DFT results

We ran rev-vdW-DF2 on PbV2O6 (space group C2/m) (+1.5% biaxial strain in the (001) plane) and found that its strain-induced change in total energy is 2.289 meV atom⁻¹ and its mean in-plane stress σ∥ (positive = tensile) is 1.991 GPa. We ran DFT-PBE on ordered AlSb0.75As0.25 (space group No. 38) ((001) plane strained biaxially by +1.6%) and found that its strain-induced change in total energy is 3.642 meV atom⁻¹ and its mean in-plane stress σ∥ (positive = tensile) is 1.278 GPa.